Pt-Cu-Au-In compound PtCuAuIn in I-4m2, tetragonal, gold-197 Mössbauer spectra by r2SCAN -> nuclear quadrupole splitting of Au 1.64 mm/s, electric field gradient Vzz at Au 15.4 ×10²¹ V/m², Au quadrupolar asymmetry parameter ηQ 0.00
Li₂GeO₃ in Cmc2₁, orthorhombic, Geᵢ defect, at the allowed chemical potentials that minimize its formation energy by r2SCAN with HSE06 band edges (remark: further charges may be stable) -> formation energy in the +4 charge state with the Fermi level at the valence band maximum -6.53 eV, formation energy in the +3 charge state with the Fermi level at the valence band maximum -4.63 eV, formation energy in the +2 charge state with the Fermi level at the valence band maximum -3.14 eV, formation energy in the 0 charge state with the Fermi level at the valence band maximum 4.99 eV
MnSbO₄ in I4₁md, tetragonal by r2SCAN+U -> onset of opposite-spin states below the top of the valence band 1.13 eV, absolute difference between majority- and minority-spin CBM energies 0.91 eV
yttrium bismuth selenide (YBiSe) in P4/nmm, tetragonal by r2SCAN+rVV10 -> enthalpy of formation -1.4 eV/atom
a-SiN₁.₃₃₃, Cd_Si defect, avg. over sites by r2SCAN (remark: the same calculation in HSE06 failed its lab check in oxides; a learned potential made the glass) -> transition level ε(-/2-) measured from the VBM 0.65 eV
CuZn(110)/Si₃N₄(10−10) (α-silicon nitride structure) stack by r2SCAN+rVV10 with HSE06 band edges -> n-SBH 3.76 eV
lanthanum yttrium cobalt phosphide (LaYCo₄P₄) in P4/mmm, tetragonal by r2SCAN + spin-orbit coupling -> magneto-crystalline anisotropy energy density K_MCA -0.13 MJ/m³, magnetocrystalline anisotropy energy -0.029 meV per magnetic atom
lanthanum iridium platinum antimonide (La₂Ir₃PtSb₄) in P-4m2, tetragonal by r2SCAN -> La quadrupolar asymmetry parameter ηQ 0.23, electric field gradient Vzz at Pt -4.83 ×10²¹ V/m², Pt quadrupolar asymmetry parameter ηQ 0.00
Tl3CuNb2Se12 in P21/c, on the r2SCAN+rVV10 structure by G0W0 from r2SCAN -> theoretical electronic band gap 1.7 eV
cadmium gold bromide (CdAu₂Br₈) in C2/c, monoclinic, gold-197 Mössbauer spectra by r2SCAN+rVV10 -> nuclear quadrupole splitting of Au 0.24 mm/s, electric field gradient Vzz at Au 2.12 ×10²¹ V/m², Au quadrupolar asymmetry parameter ηQ 0.56
Nb-Fe-Ru-Pt compound NbFeRuPt in Pmmm, orthorhombic by r2SCAN + spin-orbit coupling -> orbital moment μL of Ru for b-axis magnetisation 0.014 μ_B
Fe-Co-Pt compound FeCo₆Pt in C2/m, monoclinic by r2SCAN + spin-orbit coupling -> Fe orbital magnetic moment (spin quantization axis along [1 0 0.92]) 0.059 μ_B, Pt orbital magnetic moment (spin quantization axis along [1 0 0.92]) 0.114 μ_B, Fe orbital magnetic moment (spin quantization axis along [−0.54 0 1]) 0.054 μ_B, Pt orbital magnetic moment (spin quantization axis along [−0.54 0 1]) 0.108 μ_B
Li4Ba3Sn8 in C2/m by HSE06 + spin-orbit coupling -> intrinsic S at T = 300 K (DOS scattering model) -2 μV K⁻¹, intrinsic S at T = 600 K (DOS scattering model) -7 μV K⁻¹
I41md TaP(001) on C2/c SrSiO3(11-1) by r2SCAN+rVV10 -> shortest nearest-neighbour distance across the interface 1.73 Å, interface dipole 0.72 eV
Nb-Rh-Pt-Cu compound NbRhPtCu in I-4m2, tetragonal by r2SCAN -> electric field gradient Vzz at Pt 5.02 ×10²¹ V/m², Pt quadrupolar asymmetry parameter ηQ 0.00
2-MnP₄, As_P defect, Wyckoff 2i, x = 0.3, y = 0.65, z = 0.42, growth conditions giving the defect its lowest formation energy by r2SCAN with HSE06 band edges (remark: further charges may be stable) -> defect formation energy at mid-gap 0.32 eV
lanthanum scandium aluminum oxide (La₂ScAlO₆) in P2₁/c, monoclinic, Sc_La defect by r2SCAN with HSE06 band edges -> zero-phonon line for hole capture in charge state -1 5.27 eV, Franck-Condon shift dFC for capture of a hole by a center of charge -1 1.14 eV, average phonon energy for hole capture in charge state -1 50 meV, PL peak position for radiative hole capture by the -1 charge state 4.14 eV, PL FWHM (300 K, hole capture, initial charge -1) 0.65 eV
iridium aluminum silicide (Ir₂Al₈Si) in C2/m, monoclinic by r2SCAN -> average Bader charge of Ir -5.57 e
CaH2P4O12 in P21/c, at 300 K by r2SCAN -> median phonon lifetime (heat-carrying modes) 7.2 ps
Mo-Ir compound MoIr in P4/mmm, tetragonal, iridium-193 Mössbauer spectra by r2SCAN -> nuclear quadrupole splitting of Ir 0.03 mm/s
LaPtSn3 in Cmmm by r2SCAN -> electric field gradient Vzz at Pt -6.85 ×10²¹ V/m², Pt quadrupolar asymmetry parameter ηQ 0.34
monolayer PtSe2 on In(001) by r2SCAN+rVV10 -> E_vac(with sheet) − E_vac(without sheet) 0.793 eV
a-HfSiO₄, Ni_Si defect, avg. over sites by HSE06 (remark: this method missed its lab check; a learned potential made the glass; only 3 of 6 sites gave a value; often inside a band) -> unrelaxed charge transition level from E_VBM, -2 → -3 in the -2 geometry 6.89 eV, unrelaxed charge transition level, energy below E_CBM, -2 → -3 in the -2 geometry -0.94 eV
film of SiO₂(001) [I-42d] on cubic BAs(110) by r2SCAN+rVV10 -> work of separation per unit area 0.95 J/m²